First-principles data

Within DD-RSH-CAM, interstitial Ti in HfO2 [Pca21] (remark: a lower state may be missing; less sure for a partly filled d or f shell; this method missed its lab check) is found to have a (+3/+4) transition level above the valence band of 3.20 eV, a (+3/+4) transition level below the conduction band of 3.90 eV, a (+2/+3) triple donor level above the valence band of 4.14 eV, a (+2/+3) triple donor level below the conduction band of 2.96 eV, a (-2/0) transition level above the valence band of 6.32 eV and a (-2/0) transition level below the conduction band of 0.78 eV. the dissociation of adsorbed Mo(C6H6) into adsorbed Mo and adsorbed C6H6 on the Mo(110) surface at an initial oxygen coverage of 10.7 atoms/nm² (1.12 nm² cell) was studied in harmonic transition-state theory on r2SCAN+rVV10//rev-vdW-DF2 (remark: the same calculation in rev-vdW-DF2 missed its lab check on clean surfaces' barriers; the layer has a lower arrangement that the search missed; only an estimate, as no saddle converged), where its decadic logarithm of the forward rate coefficient in s⁻¹ at 200 °C equals -11.6, its decadic logarithm of the forward rate coefficient in s⁻¹ at 300 °C equals -7.2 and its decadic logarithm of the forward rate coefficient in s⁻¹ at 400 °C equals -4.1. Within ωB97M-V/C-PCM//B3LYP-D4, HF2⁻ attack on SiH(GeH3)F–H (molecular model of SiGe) in water with rupture of the Si–H bond (3 further explicit waters, etchant at 1 mol/L, associative path) (remark: this method missed its lab check; the change with temperature is unreliable) is found to have a base-10 logarithm of the per-bond Eyring rate in s⁻¹ at 80 °C and an etchant concentration of 1 mol L⁻¹ of 2.3. Within DFT-PBEsol, the band of the Ge-Si stretch of SiH2 bonded to Cl and Ge (mixed with the motion of the slab's own bonds; one mode per cell) at the reacting site before the step SiH2Cl* → SiH* + HCl(g) (at two bonded surface atoms (Ge-SiH2Cl and Ge-H)) on otherwise H-covered Si(110) (1.3 nm² cell) is found to have an average bond length for the stretching mode of 2.390 angstrom. Within TASK, an O vacancy near the interface of amorphous Al2O3 on amorphous InGaZnO4 (0.2 Å into the amorphous InGaZnO4 from interface 1) (remark: one site in one model; a metastable level in HSE06; the glass itself may hold the carrier; a lower structure may be missing; the same calculation in HSE06 missed its lab check) is found to have a (+2/+1) charge transition level above the a-InGaZnO4 VBM of 2.22 eV. the reaction SiCl3OC(CH3)(CHC(CH3)(O))* → acac* + SiCl3* on Si-terminated PtSi(011) (axes b < a < c) (acac: acetylacetonate) was studied in r2SCAN+rVV10//rev-vdW-DF2 (remark: the same calculation in rev-vdW-DF2 missed its lab check; only an estimate, as no saddle converged), where its apparent activation energy relative to the gas-phase reactant equals -1.55 eV. MoCl5 adsorbed on clean Ta(110) surface (1.23 nm² cell) was studied in transition-state theory on r2SCAN+rVV10 (remark: a lower, reacted state exists), where its Arrhenius activation energy of molecular desorption at 250 °C equals 8.77 eV, its log10(A_des / s⁻¹) for molecular desorption at 250 °C equals 18.9, its log10 of the first-order rate constant for molecular desorption in s⁻¹ at 150 °C equals -85.5, its log10 of the first-order rate constant for molecular desorption in s⁻¹ at 250 °C equals -65.5, its log10 of the first-order rate constant for molecular desorption in s⁻¹ at 350 °C equals -52.0 and its log10 of the first-order rate constant for molecular desorption in s⁻¹ at 450 °C equals -42.2. a Si dangling bond (backed by two Ge and one Si) with B in place of the Si near the interface of HfO2/SiO2 on Si0.75Ge0.25(001) strained to Si (0.6 Å into the Si0.75Ge0.25 from interface 4, the lower (001) face of Si0.75Ge0.25 against SiO2) was studied in HISS (remark: one site in one model; not checked against measurements), where its passivation reaction energy (negative if exothermic) exchanging atoms with α-rhombohedral B and Si (Fermi level at mid-gap of Si0.75Ge0.25) equals 0.71 eV. Within r2SCAN-D4//ωB97X-D3(BJ), F atom loss from gaseous SbHF2 to form SbHF (remark: not checked against measurements) is found to have a BDE at 0 K of 4.63 eV. the scission of the Si-N bond of Si(OH)3-NHSiH3 (a Si3N4 model cluster) by NH2O⁻ in aqueous solution (3 further explicit waters, etchant at 1 mol/L, associative path) was studied in ωB97M-V/C-PCM//B3LYP-D4 (remark: this method missed its lab check; in ωB97M-V/SMD it lies below a neighboring minimum, so is no barrier from that side), where its ΔG(TS3, Si–N cleavage + H transfer) vs. separated reactants at 25 °C equals 27.9 kJ mol⁻¹. Within binary-encounter-Bethe (BEB) theory on Hartree-Fock orbitals with an ωB97M-V threshold, gaseous CO(OH)2 (name: carbonic acid) (remark: not checked against measurements) is found to have a total ionization cross section at an incident electron energy of 12 eV of 0.0222 Å², a total ionization cross section at an incident electron energy of 15 eV of 0.264 Å², a total ionization cross section at an incident electron energy of 20 eV of 1.04 Å², a total ionization cross section at an incident electron energy of 30 eV of 2.90 Å², a total ionization cross section at an incident electron energy of 50 eV of 4.92 Å² and a total ionization cross section at an incident electron energy of 70 eV of 5.73 Å². Si-Si bond scission (Si cluster model: Si(OH)3-SiH3, etchant: 2 × HF, solvent: water) (3 further explicit waters, etchant at 1 mol/L, its parts already together, associative path) was studied in PBE0-D3(BJ)/SMD//B3LYP-D4 (remark: this method missed its lab check), where its Gibbs free energy of association of the separated reactants into the reactant complex at 25 °C equals 18.7 kJ mol⁻¹, its Gibbs free energy of the first transition state (Si-F bond formation) relative to the separated reactants at 25 °C equals 62.4 kJ mol⁻¹, its ΔG(INT) vs. separated reactants (adduct, 25 °C) equals 34.3 kJ mol⁻¹, its Gibbs free energy of TS2 (Si–Si cleavage and H transfer) relative to the separated reactants at 25 °C equals 81.7 kJ mol⁻¹ and its Gibbs free energy of the product complex relative to the separated reactants at 25 °C equals -91.9 kJ mol⁻¹. A Cl atom (bonded to Si, and to Ru of the surface) of intact adsorbed SiMe2Cl2 on O(2×2)/Ru(0001) surface with hcp-site O at 1/4 ML coverage (coverage 0.99 per nm²) was studied in r2SCAN ΔSCF on r2SCAN+rVV10 geometries (remark: its lab check passed, but had no case like this; at best metastable, as a reacted form is lower), where its Cl 2p3/2 BE (vs. EF, one-point calibration to experiment) equals 199.70 eV. gaseous FeCl(CO)2 (name: dicarbonylchloroiron) was studied in CCSD(T)//ωB97X-D3(BJ) (remark: not checked against measurements; a ground state's spin is unsure), where its VIE equals 8.10 eV, its adiabatic IE equals 7.70 eV, its vertical electron affinity (VEA) equals 1.58 eV and its adiabatic electron affinity Eea equals 2.22 eV. Within rev-vdW-DF2//r2SCAN+rVV10, the reaction O-H* + Ru(EtCp)(NC4H4) → O-Ru(EtCp)* + pyrrole (Ru(EtCp)(NC4H4) = (ethylcyclopentadienyl)(pyrrolyl)ruthenium) on SiOCH, modeled as methylated amorphous SiO2 with 2.8 Si-CH3 and 1.4 OH per nm² (1.45 nm² cell) (remark: not checked against measurements; one patch of a glass that a learned potential made; the slab may have a lower form) is found to have a reaction energy with the products still adsorbed, referenced to the separated reactants of -0.20 eV, an overall reaction energy, separated reactants to separated products of 0.98 eV and a ΔE_des (gaseous product) of 1.18 eV. Within ωB97X-D3(BJ), the gas-phase reaction Hf(CH3)2Cp2 + Si(NH2)4 → Hf(NHSi(NH2)3)(CH3)Cp2 + CH4 (second reactant: a molecular model of an amino group; surface modeled: silicon nitride) is found to have a d(Hf-C) for the reacting bond of reactant 1 of 2.25 angstrom, a MBO(Hf–C) for the reacting bond in the first reactant of 1.07, a q_Hirshfeld(Hf) in the first reactant of 0.53 e, a H–N bond length (reacting bond, second reactant) of 1.01 angstrom and a Mayer bond order of the second reactant's reacting hydrogen–nitrogen bond of 0.95. gaseous CoI3 (name: cobalt triiodide) was studied in binary-encounter-Bethe (BEB) theory on Hartree-Fock orbitals with an ωB97M-V threshold (remark: not checked against measurements; Hartree-Fock's electronic state may differ from DFT's), where its total ionization cross section at an incident electron energy of 10 eV equals 0.153 Å², its total ionization cross section at an incident electron energy of 12 eV equals 1.40 Å², its total ionization cross section at an incident electron energy of 15 eV equals 4.80 Å², its total ionization cross section at an incident electron energy of 20 eV equals 9.35 Å², its total ionization cross section at an incident electron energy of 30 eV equals 14.2 Å² and its total ionization cross section at an incident electron energy of 50 eV equals 17.1 Å². Within LAK on r2SCAN geometries, an O atom (bonded to 1 In, 1 Ga and 2 Zn; 2.95 Å from the defect) at an O vacancy holding one H (charge +1; as H on metal; the missing O was bonded to 1 In, 1 Ga and 2 Zn; nearest metals Zn at 1.8 Å, In at 2.2 Å, Zn at 2.3 Å, Zn at 3.0 Å and Ga at 3.1 Å) in melt-quenched amorphous InGaZnO4 (quench rate 3 K/ps) (remark: such values missed their lab check; a learned potential made the glass) is found to have a ¹⁷O C_Q of -1.83 MHz. Within rev-vdW-DF2, the surface reaction CpAl(N(CH3)2)2(ads) → CpAl(N(CH3)2)(ads) + N(CH3)2(ads) on Al/Co-terminated CoAl(110) is found to have a r(Al···N) of the scissile bond in the transition structure of 2.39 angstrom, a magnitude of the TS imaginary frequency with the slab atoms held fixed of 199 cm-1, a total net Bader charge of the adsorbed species in the TS geometry of -0.94 e and an E_ZPE(TS) − E_ZPE(IS) of -0.06 eV. Within DFT (r2SCAN), an O atom (bonded to 1 In, 1 Ga and 1 Zn; 3.43 Å from the defect) at interstitial H (charge -1; as H on metal; nearest metals Ga at 1.6 Å, In at 2.4 Å, Zn at 2.9 Å, Ga at 2.9 Å and Ga at 3.0 Å) in amorphous In-Ga-Zn-O (In:Ga:Zn = 1:3:6) (remark: such values missed their lab check; a learned potential made the glass; usually not the lowest form at this charge) is found to have a ¹⁷O C_Q of 5.73 MHz and an asymmetry ηQ of the quadrupole coupling tensor of 0.89. Within ωB97M-V//ωB97X-D3(BJ), the dissociation of MgH⁻ into Mg and H⁻ in the gas phase (remark: not checked against measurements) is found to have a ΔE_diss(0 K) of 1.23 eV. The reaction Si2H6(g) → SiH3* + SiH3* (dissociative adsorption; SiH3 goes to the Ge atom and SiH3 to the Si atom) at neighbouring atoms of two dimers in one row (bare Si and bare Ge) on H-terminated Si(001)-(2×1) except at the reaction site (2.36 nm² cell) was studied in r2SCAN+rVV10 (remark: not checked against measurements), where its adsorption energy prior to reaction, negative for binding equals -0.47 eV and its reaction energy from separated reactants to product equals -2.57 eV. a bilayer of WSSe (S-W-Se from the bottom) on MoSSe (Se-Mo-S from the bottom) midway between AbA BaB and AbA CbC stacking (sites lettered from the bottom, anions in capitals, strained to a common lattice) was studied in optB86b-vdW (remark: not checked against measurements), where its potential step (top vacuum minus bottom vacuum) equals 12.3 mV. an O vacancy with added H near the interface of amorphous Al2O3 on amorphous InGaZn4O7 (1.9 Å into the amorphous Al2O3 from interface 1) was studied in hybrid DFT (HSE06) (remark: one site in one model; shallow levels aren't counted; the passivant doesn't stay bonded at the defect), where its stable defect charge from VBM to CBM of amorphous InGaZn4O7 equals 3 e. Within r2SCAN ΔSCF on r2SCAN+rVV10 geometries, a C atom (in C3H9Si; bonded to 3 H and Si; one of 3 alike) of the adsorbed product of the step SiMe3(NMe2) → SiMe3* + NMe2* on clean anatase-TiO2(101) slab (coverage 0.86 per nm²) (remark: its lab check passed, but had no case like this; the product may have lower forms) is found to have an EB(C 1s) (adsorbate-free surface E_vac = 0, calibrated to one experimental line) of 289.56 eV. Within ωB97M-V/SMD//B3LYP-D4, the two-HF pathway for Ga–N cleavage in the Ga(OH)2(H2O)-NHGa(OH)2(H2O) model of GaN in aqueous solution (3 further explicit waters, etchant at 1 mol/L, its parts already together, a path on which the metal first binds the new group) (remark: this method missed its lab check; the change with temperature is unreliable; rough, as its top isn't a saddle; the metal has fewer neighbors than in many solids, so may react far more easily than its film; the metal may hold too few waters; ωB97M-V's barriers on metals are below measured ones; forms with a further bridge, which can be much lower, were left out) is found to have a Gibbs free energy barrier at 80 °C (largest rise from the reactants or any preceding minimum) of 69.5 kJ mol⁻¹ and a per-bond log10 TST rate (rate in s⁻¹) for 1 M preassociated etchant at T = 80 °C of 2.6. the gas-phase reaction TeH(OMe) → Te + MeOH was studied in CCSD(T)//PBE0-D3(BJ) (remark: not checked against measurements; the products need a change of spin), where its enthalpy of activation, ΔH‡, at T = 298 K for one step equals 154.7 kJ mol⁻¹. AlFI_ad → AlI_ad + F_ad on Al-terminated γ-TiAl (110) was studied in harmonic transition-state theory on r2SCAN+rVV10//rev-vdW-DF2 (remark: the same calculation in rev-vdW-DF2 missed its lab check on barriers; the slab's lower magnetic state isn't used), where its decadic logarithm of the forward rate coefficient in s⁻¹ at 200 °C equals 6.3, its decadic logarithm of the forward rate coefficient in s⁻¹ at 300 °C equals 7.5, its decadic logarithm of the forward rate coefficient in s⁻¹ at 400 °C equals 8.3 and its log10 of the site-normalized backward rate constant in s⁻¹ at unit coverages, 300 °C equals 10.7. the second transition state in the aqueous cleavage of the Si-N bond of SiH-NH at a corner of the cage Si4(NH)6, whose other corners bear H (a cluster model of silicon nitride) by acid hydrolysis with H3O⁺ (3 further explicit waters, etchant at 1 mol/L, associative path; at this point: Si-N breaks and H transfer) was studied in B3LYP-D4/C-PCM, where its Si–N distance to the leaving group equals 2.449 angstrom and its magnitude of the unstable-mode frequency equals 137 cm-1. PH3 adsorbed on bare cubic TaN(100), distorted (coverage 0.65 per nm², intact) was studied in r2SCAN+rVV10 (remark: the thin slab distorts; the surface is metastable, as it has a lower form), where its net Bader charge of the adsorbate equals 0.03 e and its ΔWF on adsorption equals -0.36 eV. Within LAK, Li2 Pd1 [P6/mmm, No. 191] (r2SCAN structure) (remark: the lattice has imaginary phonons at 295 K in one or more functionals) is found to have an areal ballistic conductance for transport normal to the (0001) plane of 0.835 ×10¹⁵ S/m², an areal ballistic conductance for transport normal to the (10-10) plane of 0.433 ×10¹⁵ S/m², an areal ballistic conductance for transport normal to the (11-20) plane of 0.419 ×10¹⁵ S/m² and an areal ballistic conductance for transport normal to the (10-11) plane of 0.723 ×10¹⁵ S/m². Within r2SCAN-D4//ωB97X-D3(BJ), the gas-phase dissociative electron attachment e⁻ + MgCp(NHMe) → Mg(NHMe) + Cp⁻ (remark: not checked against measurements) is found to have a thermochemical threshold at 0 K of 1.71 eV.